Computed values

DFT (r2SCAN) gives the (101) surface of YCo2P2 (I4/mmm) a surface energy per unit area of 1.64 J/m^2.
HSEsol gives Tl3InTiGeO10 (P21/m) a calculated min. direct gap of 2.06 eV, a calculated electronic band gap E_g with SOC included of 2.01 eV, a density of 8.78 g cm⁻³ and a formation energy ΔE_cp relative to the most competing phases of 15 meV per atom.
DFT (r2SCAN) predicts that KBa2IrO6 (P21/c) has a modulus of rigidity of 26 GPa and a Young's modulus (Y) of 69 GPa.
r2SCAN+rVV10 predicts that a (01-11) slab of (CS2)(S12) (R-3m) has a surface energy per unit area of 0.15 J/m^2.
DFT (r2SCAN) predicts that Sm6Ge2OsS14 (P3) (remark: 4f moments left out) has a total magnetic moment per atom of 0.00 Bohr magnetons per atom.
DFT (r2SCAN) predicts that Tc2Ru12Rh2Si16H (I4mm) (no spin) has an E_f of -0.56 eV per atom.
r2SCAN+rVV10 gives PaTe2 (P-3m1) a density of 7.19 g cm⁻³ and a cohesive energy of 4.90 eV per atom.
a learned potential, on slabs that it relaxed and DFT didn't gives CsBaAu2Sb2 (P-3m1) an average surface energy of the equilibrium crystal shape from slabs relaxed with a machine-learned potential rather than DFT of 0.57 J/m^2, an area fraction of the dominant facet family in the Wulff shape (MLIP-relaxed slabs, no DFT relaxation) of 24 %, a flatness of the Wulff construction from slabs optimized with a machine-learned interatomic potential and not with DFT of 1.43, an equilibrium crystal shape (ECS) elongation from MLFF-relaxed slabs without DFT relaxation of 1 and an equilibrium morphology sphericity (slabs optimised by ML potential, not by DFT) of 0.94.
DFT (r2SCAN) predicts that NbCr4N (P4/nmm) has an E_f of -0.40 eV per atom.
DFT (r2SCAN) predicts that KAg2PaTe4 (C2/m) has a total magnetic moment per atom of 0.00 Bohr magnetons per atom.
DFT (r2SCAN) gives Na4Li3Ag2Mg3Te8 (P1) a bulk modulus K of 23 GPa.
DFT (r2SCAN) predicts that NaSr2Ni4Al2Si2 (P4/mmm) has an E_f of -0.51 eV per atom.